DFT results

We ran LDA on Pb3TaTi2O9 (P-3m1) (remark: doubtful: it includes the strain energy of another functional's geometry) and found that its E_form is -2.77 eV/atom.
When delafossite GaCuO₂ (+0.75% uniaxial strain along [11-20]) is calculated with r²SCAN, the conduction-band effective mass is 0.48 m_e.